1. Au2InBi2 (space group P21/m), -1.6% biaxial strain in the (100) plane: GGA-PBEsol E(ε) − E(0) 3.688 meV atom⁻¹, average of the two in-plane principal stresses (tension taken as positive) -1.067 GPa
2. Cd4 Mg1 Se1 Te4 (space group R3m, #160): GGA-PBEsol computed bandgap 0.49 eV
3. Ba2 Cu3 Fe1 Ga10 (space group Cm, #8), P = 5 GPa: GGA-PBEsol computed bandgap 0.00 eV
4. PtCu3 (space group P4/nmm): r²SCAN V/N 12.5 Å³ per atom
5. C23H12F3NO6S4 (space group P-1), at 2 GPa: rVV10 longest O bond length in the first coordination shell 1.454 Å, change in cell volume -10.03 %
6. Mg2 O7 Ta2 (space group C2/m, #12): optB88-vdW ΔE_f -3.21 eV per atom
7. Fe2 Ni3 Pt5 (space group C2/m, #12): MVS density of electronic states g(E) within roughly 0.2 eV on either side of the Fermi level 0.742 states/eV per atom, spin polarization P close to the Fermi level -64.11 %, maximum atom-resolved spin moment 3.245 μB
8. Se2 Sn3 Te1 (space group P-3m1, #164), input structure in space group P-3m1: SOGGA (remark: doubtful: it includes the strain energy of another functional's geometry) ΔE_f -0.39 eV per atom
9. Cl1 F1 H4 Rb6 (space group C2/m, #12): HSE theoretical density 2.796 g/cm^3, mean NN distance 2.987 Å, a 22.30 Å, b 4.299 Å, lattice constant c 7.510 Å, conventional-cell β 109.6 °
10. C2 Ge2 Si3 Ta1 (space group P-4m2, #115): GGA-PBEsol ΔE_f 0.14 eV per atom
11. Cu5 Mg1 (space group P-62m, #189): HSE (remark: doubtful: it includes the strain energy of another functional's geometry) ΔE_f -0.03 eV per atom
12. Co2 Fe1 Pt5 (space group Cm, #8): EAM (force field) incompressibility 254 GPa